compound, symmetry, system, theory, remark, result
CoZr4(AsO4)6, P-1, -, r²SCAN+U, the magnetic order is undecided, net moment 0.09 μB/atom
chalcopyrite-type zinc silicon diphosphide, -, -, "G0W0@r²SCAN, before the exciton", -, "computed band gap by G0W0, before the exciton 2.14 eV"
YMgF5, C2/c, -, GGA-PBEsol, -, shear modulus 39 GPa; Young's modulus 102 GPa
CsAlSb4, Pnma, (001) surface plane, r²SCAN, may be polar, surface energy 0.42 J/m2